a mean-field microkinetic model on optB88-vdW//rev-vdW-DF2 (worse than guessing on published processes) run on thermal ALD of Pt on Pt(111) from Pt(MeCp)(CH3)3, then HI, then H2, doses: 10 Pa for 2 s then 100 Pa for 10 s then 100 Pa for 10 s, with 5 s purges (remark: this model missed its lab check; the model has no sink for the precursor's carbon, so any that stays limits growth; no growth of Pt, with solid C favoured; that may be false, as this functional puts deposition too far uphill) finished: net Pt GPC at 300 °C = 0.00 atoms/nm²